Computed values

[r2SCAN meta-GGA] Ga3PdSc4 [P4/mmm]: width of hyperbolic range = 0.00 eV, mean interband ε2 from 800 to 2500 nm = 36